Simulation summary

Task: estimate the SevenNet-0+D3(BJ) (machine-learned potential) result for a neutral Ga vacancy defect (site 6 of 8) in Ga8P3As3Sb2 [Pm, no. 6] (32-site supercell, all Δμ = 0 relative to the elemental phases).
Answer: formation energy E_f 1.6 eV

Task: estimate the optB88-vdW result for the neutral Se self-interstitial in copper(II) selenide (CuSe) [P4/nmm, no. 129] (Se-rich limit, 32-atom supercell) (remark: doubtful: it includes the strain energy of another functional's geometry).
Answer: formation energy E_f 1.7 eV

Task: estimate the PBEsol result for a neutral Sb vacancy defect (next to 1 Al and 3 Ga) in GaAlSb2 [R3m, no. 160] (28-site supercell, all Δμ = 0 relative to the elemental phases) (remark: doubtful).
Answer: formation energy E_f 2.9 eV

Task: estimate the PBE result for a neutral Ni vacancy defect in SrNi2As2 [I4/mmm, no. 139] (25-atom supercell, +1.2% in-plane biaxial strain, (001)-oriented in the ordered crystal's frame, pure-element reservoirs).
Answer: formation energy E_f 0.5 eV

Task: estimate the TPSS result for a neutral Al-on-Y antisite (site 2 of 2) in Y2ScAlN4 [P2/m] (32-atom cell, from the pure elements) (remark: doubtful: it includes the strain energy of another functional's geometry).
Answer: formation energy E_f 1.3 eV

Task: estimate the PBE+D3(BJ) result for a neutral Sb vacancy defect in B1 lanthanum antimonide (Sb-rich limit, 32-atom supercell) (remark: doubtful: it includes the strain energy of another functional's geometry).
Answer: formation energy E_f 3.4 eV

Task: estimate the PET-OMat-S (machine-learned potential) result for a neutral As vacancy defect in CaMgAsBr [Pmm2, no. 25] (32-site supercell, all Δμ = 0 relative to the elemental phases).
Answer: formation energy E_f 2.8 eV

Task: estimate the PBE result for a neutral H interstitial in CaWO4 [I41/a] (24-atom cell, from the pure elements).
Answer: formation energy E_f 2.0 eV

Task: estimate the PET-OMAD-S (machine-learned potential) result for a neutral Ti vacancy defect in Ti2CGe MAX phase (32-site supercell, all Δμ = 0 relative to the elemental phases).
Answer: formation energy E_f 5.1 eV

Q: What does r2SCAN give for a neutral Al-on-Pt antisite defect in FeSi-type PtAl (Pt-rich limit, 32-atom supercell) (remark: doubtful: it includes the strain energy of another functional's geometry)?
A: The formation energy E_f is 4.1 eV.

Q: What does MACE-MPA-0 (machine-learned potential) give for a neutral Li interstitial defect in zincblende zinc selenide [F-43m, no. 216] (Se-rich limit, 32-atom supercell)?
A: The formation energy E_f is -0.5 eV.

Q: What does MACE-MPA-0 (machine-learned potential) give for a neutral N vacancy defect in CsNC [Amm2, no. 38] (36-site supercell, all Δμ = 0 relative to the elemental phases)?
A: The formation energy E_f is 5.9 eV.

Q: What does PBE give for a neutral O vacancy defect (site 5 of 6) in Pb3ZrTi2O9 [Pmm2, no. 25] (30-site supercell, all Δμ = 0 relative to the elemental phases)?
A: The formation energy E_f is 5.2 eV.

Task: estimate the SevenNet-0 (machine-learned potential) result for a neutral H interstitial defect in ditantalum silicide (Ta2Si) [I4/mcm, no. 140] (Si-rich limit, 24-atom supercell).
Answer: formation energy E_f -0.2 eV

Task: estimate the PET-MAD-S 1.6 (machine-learned potential) result for a neutral Sb vacancy (next to 8 Ni and 4 Pt) in Pt3Ni3Sb2 [P-4m2] (32-atom cell, from the pure elements).
Answer: formation energy E_f 1.6 eV

Q: What does r2SCAN give for a neutral Hg-on-Se antisite defect in Cd2HgS2Se [P3m1, no. 156] (24-atom supercell, +1.6% in-plane biaxial strain, (0001)-oriented in the ordered crystal's frame, pure-element reservoirs) (remark: doubtful: it includes the strain energy of another functional's geometry)?
A: The formation energy E_f is 2.3 eV.

Q: What does PBE give for a neutral S vacancy defect in a sheet of tungsten disulfide (WS2) (W-rich limit, 36-atom supercell) (remark: doubtful: it includes the strain energy of another functional's geometry)?
A: The formation energy E_f is 1.4 eV.

Q: What does PET-OMat-S (machine-learned potential) give for a neutral Ti-on-Na antisite defect in O3-NaTiO2 (28-site supercell, all Δμ = 0 relative to the elemental phases)?
A: The formation energy E_f is 0.8 eV.

Q: What does PBEsol+D3 give for a neutral As vacancy defect in Ga3PAsSb [P3m1, no. 156] (24-site supercell, all Δμ = 0 relative to the elemental phases) (remark: doubtful: it includes the strain energy of another functional's geometry)?
A: The formation energy E_f is 3.1 eV.

Q: What does SevenNet-l3i5 (machine-learned potential) give for a neutral Mg-on-Zn antisite defect (site 5 of 5) in MgZn5O6 [P3m1, no. 156] (36-site supercell, all Δμ = 0 relative to the elemental phases)?
A: The formation energy E_f is -2.4 eV.

Q: What does PET-OMat-S (machine-learned potential) give for a neutral Mg vacancy defect in MgCuSn [F-43m, no. 216] (24-site supercell, all Δμ = 0 relative to the elemental phases)?
A: The formation energy E_f is 1.5 eV.

Task: estimate the revTPSS result for a neutral Pb vacancy defect in SnPbSi2Ge4 [I-4, no. 82] (32-site supercell, all Δμ = 0 relative to the elemental phases) (remark: doubtful: it includes the strain energy of another functional's geometry).
Answer: formation energy E_f 2.1 eV

Q: What does LDA give for a neutral In vacancy defect in beta-indium monoselenide [P6_3/mmc, no. 194] (In-rich chemical potentials, 32 atoms per supercell, biaxial ε_∥ = +1.5% in (0001)) (remark: doubtful: it includes the strain energy of another functional's geometry)?
A: The formation energy E_f is 2.8 eV.

Task: estimate the PET-OMAD-S (machine-learned potential) result for a neutral Cu vacancy defect (site 1 of 2) in Cu2InAlO4 [P2/m, no. 10] (32-site supercell, all Δμ = 0 relative to the elemental phases).
Answer: formation energy E_f 0.8 eV

Task: estimate the PBE result for a neutral Ag-on-Cr antisite (site 2 of 2) in AgInCr2O8 [I-4] (24-atom cell, from the pure elements) (remark: doubtful).
Answer: formation energy E_f 10.2 eV

Task: estimate the PBEsol result for a neutral Hf vacancy (next to 4 I and 4 Si) in Hf2Si2PI [P4mm] (24-atom cell, from the pure elements).
Answer: formation energy E_f 2.0 eV

Task: estimate the PBE result for a neutral Mg vacancy defect (site 1 of 2) in Mg3ZnO4 [Cmmm, no. 65] (32-site supercell, all Δμ = 0 relative to the elemental phases).
Answer: formation energy E_f 7.7 eV

Q: What does PBEsol give for a neutral N vacancy defect in germanium nitride (Ge3N4) [I-43d, no. 220] (Ge-rich limit, 28-atom supercell) (remark: doubtful: it includes the strain energy of another functional's geometry)?
A: The formation energy E_f is 2.3 eV.

Task: estimate the r2SCAN result for a neutral O vacancy defect (next to 2 Ge and 1 Si) in GeSiO4 [Cmmm, no. 65] (24-site supercell, all Δμ = 0 relative to the elemental phases).
Answer: formation energy E_f 5.2 eV

Q: What does BLYP give for a neutral N vacancy defect (next to 1 In and 5 Sc) in Sc4InN5 [I4/m, no. 87] (30-site supercell, all Δμ = 0 relative to the elemental phases) (remark: doubtful: it includes the strain energy of another functional's geometry)?
A: The formation energy E_f is 3.3 eV.

Q: What does PET-OMat-S (machine-learned potential) give for a neutral Li vacancy defect (site 1 of 2) in Li2TaNbO6 [R3, no. 146] (40-site supercell, all Δμ = 0 relative to the elemental phases)?
A: The formation energy E_f is 4.2 eV.

Q: What does r2SCAN give for a neutral H interstitial in HfTh3Pd12 [P-3m1] (32-atom cell, from the pure elements)?
A: The formation energy E_f is 0.6 eV.